RPBE ΔSCF on r2SCAN+rVV10 geometries run on distorted form of the adsorbate-free c-TaN(100) surface, surface Ta atom (bonded to 5 N, and to Cl of the adsorbate; 0.6 Å below the adsorbate-free surface's top heavy atom; one of 4 alike) beside intact adsorbed HfCl4, adsorbate coverage of 0.65 per nm² (remark: its lab check passed, but had no case like this; the thin slab distorts; the surface is metastable, as it has a lower form; the slab is probably too thin, so it may be 0.4 eV off; its calibration, in a metal, may not carry over) finished: core-level Ta 4f7/2 binding energy (from the Fermi level, calibrated to one measured line) = 23.70 eV
PBEsol ΔSCF on r2SCAN+rVV10 geometries run on pristine Ta(110), surface Ta atom (bonded to 10 Ta, and to C of the adsorbate; 0.1 Å above the adsorbate-free surface's top heavy atom) beside reacted acetic acid (split into C2H3O (on Ta) and OH (on Ta)), adsorbate coverage of 0.81 per nm² (remark: other products may be lower) finished: core-level Ta 4f7/2 binding energy (from the Fermi level, calibrated to one measured line) = 22.13 eV, core-level Ta 4f7/2 binding-energy shift (relative to the substrate's own line) = 0.57 eV